Simulation summary

Task: estimate the rev-vdW-DF2 result for P in place of one Ni atom 1.6 Å below the Ni/Si-terminated NiSi(010) surface (axes b < a < c, P relaxes off the site) (remark: a host atom moved far off its site; metastable, as the impurity lies over 1 eV lower away from the site).
Answer: h_P above the clean-surface top atomic plane -0.35 Å, off-center displacement of P 1.45 Å, d_min(P–Si) 2.24 Å, d_min(P–Ni) 2.25 Å, partial charge on P from Bader analysis -0.92 e and maximum displacement of the host atoms 1.22 Å